{"formula": "Ru at the Σ3 (112)[1-10] symmetric tilt grain boundary (coherent twin) in bcc Mo", "case": "on Mo sites, solute coverage 1.37 atoms/nm²", "xc": "r²SCAN", "shortest ruthenium-molybdenum distance [Å]": 2.67, "Bader charge of the Ru solute [e]": -0.85, "extra boundary-normal displacement of the grains compared with the clean boundary (positive = expansion) [Å]": -0.02}